According to RPBE on rescaled rev-vdW-DF2 geometries, a single Ti_Rh defect on a site 0.7 Å under the stepped (211) surface of Rh (remark: the same calculation in rev-vdW-DF2 missed its lab check on pure metals) has a substitutional formation energy E_form (Ti supplied by solid titanium, Rh removed to solid rhodium) of -2.32 eV and an energy of segregation from the corresponding site 4.5 Å deep to this site (negative if favorable) of -0.14 eV.
According to PBEsol, TiSi2 (Fddd) (C54 structure, axes b < a < c, in shear on (011) along [01-1], other stresses relaxed) (remark: the same calculation in r2SCAN missed its lab check; in r2SCAN an instability sets in before the peak) has a τ_ideal (true shear stress, first peak) of 22.5 GPa.
According to RPBE-D3//r2SCAN+rVV10, ZrCl₄ on a fluorinated β-Ga₂O₃(010) slab with 2.9 terminal and 8.7 bridging F per square nanometre (adsorbed without dissociation, 0.73/nm²) (remark: not checked against measurements; the surface is metastable, as it has a lower form; a bond of the surface opens) has an Ead (negative values indicate attraction to the surface) of -0.91 eV.
At the PBE0-D3(BJ)/SMD//B3LYP-D4 level, the aqueous cleavage of the Si-O bond of SiF3-OH by H3PO4 (3 further explicit waters, etchant at 1 mol/L, associative path) (remark: this method missed its lab check) shows a free energy of the pre-reaction complex with respect to the isolated reactants at 25 °C of 10.2 kJ mol⁻¹, a ΔG of the first intermediate (adduct) vs. separated reactants at 25 °C of 8.4 kJ mol⁻¹, a ΔG_TS2 relative to the free reactants (Si-O bond forming, T = 25 °C) of 33.5 kJ mol⁻¹, a relative free energy at 25 °C of the adduct formed as the second intermediate, with the sum of the isolated reactants set to zero of 23.0 kJ mol⁻¹, a Gibbs energy ΔG at 25 °C of the third intermediate (an adduct) referenced to infinitely separated reactants of 16.2 kJ mol⁻¹ and a Gibbs free energy of the fourth transition state (Si-O bond cleavage) relative to the separated reactants at 25 °C of 39.2 kJ mol⁻¹.
At the optB88-vdW//r2SCAN+rVV10 level, the reaction O-H* + MoO2Cl2 → O-MoO2Cl* + HCl at a full inhibitor layer of trimethoxy(propyl)silane (bound by Si(nPr)(OMe)3 + H* → SiC5H13O2* + CH4O; 0.7 per nm²) on methylated a-SiO₂ (SiOCH model) with 2.8 Si-CH₃ and 1.4 OH per nm² (1.45 nm² supercell) (remark: not checked against measurements; one patch of a glass that a learned potential made; the slab may have a lower form) shows a TS energy relative to separated reactants of 0.47 eV, an activation barrier relative to the adsorbed state of 1.03 eV, an energy change of reaction from isolated reactants to adsorbed products of -0.21 eV and a reaction energy from the separated reactants to the separated products of 0.21 eV.
At the B2GP-PLYP-D3(BJ)//ωB97X-D3(BJ) level, the gas-phase dissociative electron attachment e⁻ + MoOF → MoF⁻ + O (remark: not checked against measurements; a ground state's spin is unsure) shows a thermochemical reaction threshold ΔE(0 K) of 5.88 eV.
According to PBE0-D3(BJ), the gas-phase reaction SnH3(OtBu) → SnH2(OtBu) + H has a Sn-H internuclear distance to the outgoing ligand in the undissociated reactant of 1.712 Å, a total Wiberg-Mayer bond order to the leaving ligand of 0.91, a reciprocal of the compliance constant of the bond that breaks of 216 N/m, a q_Bader(LG), reactant (LG = leaving group) of -0.35 e and a De (frozen fragment geometries) of 313 kJ mol⁻¹.
According to PBE0-D3(BJ)//ωB97X-D3(BJ), the gas-phase dissociative electron attachment e⁻ + Sn(SiH3)3 → Sn(SiH3)2 + SiH3⁻ (remark: not checked against measurements) has a thermochemical reaction threshold ΔE(0 K) of 0.69 eV.